Within r²SCAN+D3(BJ), WVSe3Te (space group P3m1) is found to have a density of 7.677 g/cm³, a mean distance to the nearest neighbour of 2.559 Å, a lattice constant a of 3.365 Å, a lattice constant c of 26.44 Å and a mean distance from the V site to its 6 nearest neighbours of 2.576 Å. Within DFT (r2SCAN), Ag2ZnSiS4 (space group I-42m) is found to have a density of 4.373 g/cm³, a mean distance to the nearest neighbour of 2.271 Å, a lattice constant a of 5.254 Å, a lattice constant c of 12.03 Å and a mean distance from the Ag site to its 4 nearest neighbours of 2.547 Å. Experiment gives Ag2ZnSiS4 (monoclinic, Pc) a density of 4.366 g/cm³ (calculated from X-ray cell). Within DFT (PBEsol), TiSc<sub>2</sub>N<sub>2</sub> (space group R-3m, #166) is found to have a density of 4.284 g/cm³, a mean distance to the nearest neighbour of 2.149 Å, a lattice constant a of 3.109 Å, a lattice constant c of 23.02 Å and a mean distance from the Ti site to its 6 nearest neighbours of 2.157 Å. Within DFT (r2SCAN), Sn<sub>4</sub>AuAg (space group P4/mmm, #123) is found to have a density of 8.474 g/cm³, a mean distance to the nearest neighbour of 2.910 Å, a lattice constant a of 4.750 Å, a lattice constant c of 6.773 Å and a mean distance from the Ag site to its 8 nearest neighbours of 2.927 Å. Within DFT (r2SCAN), SnGe<sub>3</sub> (space group Cm, #8) is found to have a density of 5.434 g/cm³, a mean distance to the nearest neighbour of 2.508 Å, a lattice constant a of 13.82 Å, a lattice constant b of 4.171 Å, a lattice constant c of 7.246 Å and a β of the conventional cell of 99.92 °. WMoRu3Ag3 (space group Amm2) was studied in DFT (r2SCAN), where its density equals 12.22 g/cm³, its mean distance to the nearest neighbour equals 2.609 Å, its lattice constant a equals 4.467 Å, its lattice constant b equals 5.583 Å, its lattice constant c equals 9.883 Å and its mean distance from the Ag site to its 12 nearest neighbours equals 2.817 Å. Within DFT (r2SCAN), ZnY<sub>2</sub> (space group I4/mcm, #140) is found to have a density of 4.972 g/cm³, a mean distance to the nearest neighbour of 3.090 Å, a lattice constant a of 7.171 Å, a lattice constant c of 6.318 Å and a mean distance from the Zn site to its 10 nearest neighbours of 3.104 Å. ZnCaPN (space group P4/nmm, #129) was studied in DFT (r2SCAN), where its density equals 3.996 g/cm³, its mean distance to the nearest neighbour equals 2.008 Å, its lattice constant a equals 3.841 Å, its lattice constant c equals 8.476 Å and its mean distance from the Zn site to its 4 nearest neighbours equals 2.413 Å. V<sub>5</sub>Hf (space group P-3m1, #164) was studied in DFT (r2SCAN), where its density equals 8.155 g/cm³, its mean distance to the nearest neighbour equals 2.589 Å, its lattice constant a equals 4.277 Å, its lattice constant c equals 5.568 Å and its mean distance from the Hf site to its 8 nearest neighbours equals 2.742 Å. Hf2SnSSe5 (space group P3m1) was studied in r²SCAN+D3(BJ), where its density equals 6.625 g/cm³, its mean distance to the nearest neighbour equals 2.652 Å, its lattice constant a equals 3.753 Å, its lattice constant c equals 18.54 Å and its mean distance from the Sn site to its 6 nearest neighbours equals 2.691 Å. CdMgLi<sub>2</sub>Sb<sub>2</sub> (space group P-4m2, #115) was studied in DFT (r2SCAN), where its density equals 4.441 g/cm³, its mean distance to the nearest neighbour equals 2.876 Å, its lattice constant a equals 4.709 Å, its lattice constant c equals 6.644 Å and its mean distance from the Sb site to its 8 nearest neighbours equals 2.882 Å. SnCo<sub>4</sub>Y (space group Cmmm, #65) was studied in DFT (r2SCAN), where its density equals 7.766 g/cm³, its mean distance to the nearest neighbour equals 2.541 Å, its lattice constant a equals 4.935 Å, its lattice constant b equals 9.422 Å, its lattice constant c equals 4.078 Å and its mean distance from Co to its 8 nearest neighbours equals 2.535 Å. Within rVV10, In<sub>2</sub>HfN<sub>2</sub> (space group Pm, #6) is found to have a density of 8.453 g/cm³, a mean distance to the nearest neighbour of 2.172 Å, a lattice constant a of 6.254 Å, a lattice constant b of 3.315 Å, a lattice constant c of 8.641 Å and a β of the conventional cell of 107.0 °. Al<sub>4</sub>AsBi<sub>3</sub> (space group Pmm2, #25) was studied in hybrid DFT (HSE06), where its density equals 5.705 g/cm³, its mean distance to the nearest neighbour equals 2.614 Å, its lattice constant a equals 4.370 Å, its lattice constant b equals 8.758 Å, its lattice constant c equals 6.159 Å and its mean distance from the Bi site to its 4 nearest neighbours equals 2.729 Å. Ca5MgTe6 (space group P31m) was studied in DFT (r2SCAN), where its density equals 3.544 g/cm³, its mean distance to the nearest neighbour equals 3.003 Å, its lattice constant a equals 9.196 Å, its lattice constant c equals 6.336 Å, its mean distance from Mg to its 4 nearest neighbours equals 2.894 Å and its mean distance from Ca to its 4 nearest neighbours equals 3.121 Å. BiNb<sub>3</sub>Ta<sub>2</sub> (space group Amm2, #38) was studied in DFT (r2SCAN), where its density equals 12.38 g/cm³, its mean distance to the nearest neighbour equals 2.862 Å, its lattice constant a equals 3.554 Å, its lattice constant b equals 4.652 Å, its lattice constant c equals 13.79 Å and its mean distance from Nb to its 8 nearest neighbours equals 2.905 Å. RuCu<sub>3</sub>Ni<sub>2</sub>Pt<sub>2</sub> (space group Fmmm, #69) was studied in DFT (r2SCAN), where its density equals 13.24 g/cm³, its mean distance to the nearest neighbour equals 2.587 Å, its lattice constant a equals 7.179 Å, its lattice constant b equals 7.453 Å, its lattice constant c equals 7.496 Å and its mean distance from Cu to its 12 nearest neighbours equals 2.608 Å. Within DFT (r2SCAN), BaNiS3 (space group P63/mmc) is found to have a density of 4.471 g/cm³, a mean distance to the nearest neighbour of 2.486 Å, a lattice constant a of 6.608 Å, a lattice constant c of 5.739 Å and a mean distance from the S site to its 2 nearest neighbours of 2.281 Å. PbIrV (space group F-43m, #216) was studied in DFT (r2SCAN), where its density equals 12.80 g/cm³, its mean distance to the nearest neighbour equals 2.667 Å, its lattice constant a equals 6.160 Å and its mean distance from the Pb site to its 4 nearest neighbours equals 2.667 Å. Within DFT (r2SCAN), In<sub>3</sub>Co<sub>2</sub>Ta<sub>3</sub> (space group P-62m, #189) is found to have a density of 12.22 g/cm³, a mean distance to the nearest neighbour of 2.704 Å, a lattice constant a of 7.188 Å, a lattice constant c of 3.053 Å and a mean distance from the Ta site to its 12 nearest neighbours of 2.881 Å. Ga<sub>3</sub>Zn<sub>3</sub>Te<sub>2</sub>SeI<sub>3</sub> (space group P31m, #157) was studied in HSE06+D3, where its density equals 5.032 g/cm³, its mean distance to the nearest neighbour equals 2.544 Å, its lattice constant a equals 6.971 Å, its lattice constant c equals 8.784 Å and its mean distance from the Zn site to its first shell of neighbours equals 2.399 Å. Within DFT (r2SCAN), CuAgHf (space group I4mm, #107) is found to have a density of 11.64 g/cm³, a mean distance to the nearest neighbour of 2.745 Å, a lattice constant a of 3.371 Å, a lattice constant c of 8.784 Å and a mean distance from the Hf site to its 10 nearest neighbours of 2.839 Å. MgTe (space group P4<sub>2</sub>/mnm, #136) was studied in DFT (r2SCAN), where its density equals 3.579 g/cm³, its mean distance to the nearest neighbour equals 2.782 Å, its lattice constant a equals 7.794 Å, its lattice constant c equals 4.640 Å and its mean distance from the Mg site to its 4 nearest neighbours equals 2.799 Å. As measured, MgTe (phase not stated) has a density of 3.86 g/cm³ (hexagonal). NbTa<sub>2</sub>C<sub>2</sub>N (space group Cm, #8) was studied in DFT (r2SCAN), where its density equals 12.11 g/cm³, its mean distance to the nearest neighbour equals 2.231 Å, its lattice constant a equals 6.028 Å, its lattice constant b equals 5.731 Å, its lattice constant c equals 7.968 Å and its β of the conventional cell equals 100.9 °.